{"compound": "Si(001)-(2×1):Cl", "system": "reaction PH3(g) + Cl* → PH2* + HCl(g) (exchange with a surface group; the two bonds swap partners) at a surface Si atom, 2.36 nm² supercell", "method": "ωB97M-V//r2SCAN+rVV10 with a CCSD(T) cluster correction", "remark": "not checked against measurements; includes a rearrangement after desorption", "desorption energy of the gaseous product [eV]": -0.29}
{"compound": "SiO2(0001) (α-quartz, 9.7 geminal SiOH/nm²)", "system": "etch step (*O)SiF3 + NH3(g) → *OH + SiF3(NH2)(g) (NH3 breaking the last Si-O back bond; once the site has reacted with 1 HF), cell area 1.44 nm²", "method": "HSE06-D3(BJ)//r2SCAN+rVV10", "remark": "not checked against measurements; a better way to the gas may need less", "desorption energy of the gaseous product [eV]": 0.83}
{"compound": "Si(001)-(2×1):Cl", "system": "reaction P(SiH3)3(g) + Cl* → P(SiH3)2* + SiH3Cl(g) (exchange with a surface group; the two bonds swap partners) at a surface Ge atom next to Ge, 2.36 nm² supercell", "method": "rev-vdW-DF2//r2SCAN+rVV10", "remark": "not checked against measurements; includes a rearrangement after desorption", "desorption energy of the gaseous product [eV]": -0.39}
{"compound": "Si3N4(0001) (β phase, bare surface)", "system": "etch step *NH2 + *NH → *N + NH3(g) (NH3 forming from NH2 and a neighbouring NH; once the site has reacted with 3 HF), 1.50 nm² supercell", "method": "RPBE//r2SCAN+rVV10", "remark": "not checked against measurements; the surface is metastable, as it has a lower form", "desorption energy of the gaseous product [eV]": 1.35}
{"compound": "m-HfO2(-111) fluorinated to 18.3 F per nm²", "system": "ligand transfer F* + SiCl2(CH3)2 → Cl* + SiFCl(CH3)2, which hands Cl to a top Hf atom (originally bonded to 5 F and 3 O), 1.31 nm² supercell", "method": "rev-vdW-DF2//r2SCAN+rVV10", "remark": "not checked against measurements; includes a rearrangement after desorption; the ligand ends on another atom; the starting site has a lower form; the surface is metastable, as it has a lower form", "desorption energy of the gaseous product [eV]": -0.82}